ScIn7N8 in #12, -3% [001] uniaxial strain, lateral dimensions fixed
functional: rev-vdW-DF2
computed bandgap energy: 0.21 eV

HfSn3S8 in #166, (0001) in-plane biaxial strain of +1.5%
functional: PBE0@PBE
computed bandgap energy: 2.26 eV

Hf2ZrTiO8 in #115
functional: PBE0
computed bandgap energy: 4.54 eV

B3 AlSb, (001) in-plane biaxial strain of -1.2%
functional: GGA-PBE
computed bandgap energy: 1.16 eV
experimental value: unstrained AlSb (F-43m): band gap = 1.6 eV (300 K)

PtNi3Si4 in #6, -2.4% biaxial (001) strain at constant perpendicular cell length
functional: GGA-PBE
computed bandgap energy: 0.00 eV

B19 TiPt in #51
functional: GGA-PBE
computed bandgap energy: 0.00 eV

H2SeO3 in P1
functional: HSE06@PBE
computed bandgap energy: 6.02 eV

GeSi2S6 in C222
functional: SCAN
computed bandgap energy: 1.57 eV

SnSi2 in #119
functional: HSE06@PBE
computed bandgap energy: 0.74 eV

rock-salt CdTe in Fm-3m, -3% biaxial strain in the (001) plane
functional: rSCAN
computed bandgap energy: 0.00 eV
experimental value: unstrained CdTe (zincblende, F-43m): band gap = 1.4 eV

Ag5FBr4 in #139
functional: GGA-PBE
computed bandgap energy: 0.38 eV

rock-salt CsCl in Fm-3m
functional: HSE06@PBE
computed bandgap energy: 6.27 eV
experimental value: CsCl (Pm-3m): band gap = 8.3 eV

BaTiF6 in #10
functional: HSE
computed bandgap energy: 2.90 eV

SnS2 in #122
functional: GW (G0W0@PBE)
computed bandgap energy: 2.95 eV
experimental value: SnS2 (P-3m1): band gap = 2.22 eV (single crystal, n-type, grown by chlorine vapor transport)

Cd2SeTe in #156, under 8 GPa pressure
functional: GW (G0W0@PBE)
computed bandgap energy: 1.08 eV

WCrGe2Si2 in #38, (001) in-plane biaxial strain of +3%
functional: WC
computed bandgap energy: 0.00 eV

HfZrSn2Se8, free-standing 2D crystal, uniaxially strained in-plane by -2.4%, normal to a shortest lattice vector
functional: HSE03
remark: doubtful: the step to a band edge, which was taken from another method's bands, may not hold here
computed bandgap energy: 0.00 eV

Cd3HgSTe3 in Pm, +1% biaxial strain in the (100) plane
functional: RPBE
remark: doubtful: the gap is so narrow that the bands may be crossed or inverted
computed bandgap energy: 0.13 eV

TiSiO4 in #65, (001) in-plane biaxial strain of +2%
functional: GW (G0W0@PBEsol)
computed bandgap energy: 2.86 eV

K5AgSe3 in #189
functional: HSE
computed bandgap energy: 1.93 eV

Ga2TeSe, free-standing 2D crystal
functional: HSE06@PBE
computed bandgap energy: 1.94 eV

zinc-blende HgSe in #216, (111) in-plane biaxial strain of -2.4%
functional: r2SCANh
computed bandgap energy: 0.00 eV
experimental value: unstrained HgSe (F-43m): band gap = 0.0 eV (zero-gap material)

In2Al2PBi3 in #25, (010) in-plane biaxial strain of -1.2%
functional: GGA-PBEsol
computed bandgap energy: 0.00 eV

Al4P2AsSb in #160
functional: PW91
computed bandgap energy: 0.41 eV

YAgTe2 in P-421m, +2% uniaxial strain along [110], other dimensions held
functional: PBE0@PBE
computed bandgap energy: 2.33 eV

IrNiGeSi in #11
functional: r²SCAN
computed bandgap energy: 0.00 eV

Co3Ru3Ni2 in #25
functional: LAK
computed bandgap energy: 0.00 eV

CsRbAg2F6 in #123, P4/mmm-type order, 33% pairs of dissimilar atoms
functional: GGA-PBEsol
computed bandgap energy: 0.00 eV

Cd4HgSe5 in Imm2
functional: r²SCAN
computed bandgap energy: 0.64 eV

DyBi2O4Br in P4/mmm
functional: GGA-PBE
computed bandgap energy: 0.00 eV

Hf3GeO8 in #12
functional: MS2
computed bandgap energy: 2.68 eV

GeSSe, sheet, on the lattice of SnSSe
functional: BLYP+SOC
computed bandgap energy: 0.49 eV